Computed values

Within ωB97M-V//ωB97X-D3(BJ), gaseous Si(OMe)2(OiPr) (name: isopropoxodimethoxosilicon) is found to have a Si 3p AO contribution to the ionized MO (vertical ionization) of 30 %, an O 2p AO contribution to the ionized MO (vertical ionization) of 29 %, a Si 3s AO contribution to the ionized MO (vertical ionization) of 27 %, a contribution from outside the free atoms' occupied shells to the orbital emptied by vertical ionisation of 6 % and a r_rms of the orbital vacated on vertical ionisation of 1.7 angstrom. Within PBEsol on r2SCAN+rVV10 geometries, an anatase TiO2/ZrO2 (100) superlattice (1 and 1 cation planes in turn, stress-free, space group P21/m, the ideal anatase cell's axes) (remark: this method missed its lab check) is found to have an optical dielectric constant ε_opt (E ∥ a) of 5.28, a b-axis optical permittivity of 5.48 and an electronic (ion-clamped) permittivity along c of 5.08. Within r2SCAN, the point defect Cu_Hf in ordered Hf0.5Zr0.5O2 (space group Pc) (spin magnetic moments of 1 and 0 μB in charge states -2 and -3, respectively) (remark: such energies were too low in their lab check) is found to have a vertical emission energy for radiative electron capture at charge state -2 of 0.47 eV and an E_abs for electron photoemission to the conduction band from q = -3 (vertical) of 2.81 eV. Within r2SCAN-D4/SMD//B3LYP-D4, the aqueous cleavage of the Si-N bond of Si(OH)3-N(CH3)2 (a cluster model of SiCN) by water (helped by H3PO4) (3 further explicit waters, etchant at 1 mol/L, associative path) (remark: this method missed its lab check; the change with temperature is unreliable; ωB97M-V's Si-N barriers are far below those from measured etch rates) is found to have a log10 of the Eyring rate constant per bond (s⁻¹) at 80 °C and 1 M etchant of 8.8 and a log10 of the Eyring rate constant per bond (s⁻¹) at 160 °C and 1 M etchant of 9.6. Within BEEF-vdW on rescaled rev-vdW-DF2 geometries, one Ag dopant at a first-layer Pd lattice site of the Pd(111) slab (remark: the same calculation in rev-vdW-DF2 missed its lab check on pure metals) is found to have a substitutional energy of Ag at the Pd site (μ_Ag and μ_Pd from the pure solids) of -0.35 eV and a segregation energy ΔE_seg referenced to a like site 4.5 Å beneath the surface (negative values favour this site) of -0.28 eV. Within r2SCAN-D4//ωB97X-D3(BJ), the reaction RuHF2(g) → RuHF(g) + F(g) (remark: not checked against measurements; a ground state's spin is unsure) is found to have a bond dissociation energy at 0 K of 5.06 eV. the product complex for the gas-phase silylation reaction Al(CH3)2Cl + Si2H6 → Al(SiH3)(CH3)Cl + SiH3CH3 (singlet state) was studied in ωB97X-D3(BJ), where its ΔS with respect to the free reactants at 298 K and 1 bar equals -150.8 J/(mol K), its additional inter-reactant Al–Si bond distance equals 3.11 angstrom, its Mayer bond order of the additional Al–Si bond between the two reactants equals 0.14, its additional inter-reactant Al–H bond distance equals 1.95 angstrom, its Mayer bond order of the additional Al–H bond between the two reactants equals 0.20 and its overall charge on the first reactant's atoms by Hirshfeld (stockholder) partitioning equals -0.05 e. Within PBE0-D3(BJ)//ωB97X-D3(BJ), the reaction SiCl3(NiPr2)(g) → SiCl2(NiPr2)(g) + Cl(g) (remark: not checked against measurements) is found to have a bond dissociation energy at 0 K of 4.64 eV. Within r2SCAN+rVV10//rev-vdW-DF2, the reaction of IrH* with H* to form Ir* and H2* on Si-terminated IrSi(011) (cell with b < a < c) (remark: the same calculation in rev-vdW-DF2 missed its lab check; a stray imaginary mode, so a lower structure may lie near; a lower minimum lies just before the saddle; no saddle was found on the path) is found to have an activation energy along the proposed path, from separately adsorbed reactants of 1.29 eV. The reaction HfCp2Cl2 → HfC10H10Cl* + Cl* (HfCp2Cl2 = dichlorobis(cyclopentadienyl)hafnium) on amorphous HfO2 with 6.7 OH per nm² (1.19 nm² cell) was studied in r2SCAN+rVV10 (remark: one patch of a glass that a learned potential made; the saddle covers only part of the step), where its dTS(Hf–Cl) of the bond cleaved in the reaction equals 2.49 angstrom and its lower limit of the transition-state imaginary frequency equals 43 1/cm. An N atom (bonded to 2 C and Hf) of intact adsorbed Hf(NMe2)4 on bare Rh(111) (coverage 1.01 per nm²) was studied in PBEsol ΔSCF on r2SCAN+rVV10 geometries (remark: its lab check passed, but had no case like this; the hole is probably overscreened in this small cell; a charge-transfer final state, so the main line may lie higher), where its binding energy of the N 1s photoemission line (zero at the Fermi level, calibrated using one measured line) equals 398.05 eV. Within scalar-relativistic PBE0, a pair of neutral V and Tc atoms in vacuum (lowest electronic state found, classical scattering, repulsive part of the potential, vs. center-of-mass energy) (remark: not checked against measurements) is found to have a momentum-transfer cross section at 100 eV of 3.49 Å², a momentum-transfer cross section at 300 eV of 2.31 Å², a momentum-transfer cross section at 1000 eV of 1.34 Å² and a momentum-transfer cross section at 3000 eV of 0.688 Å².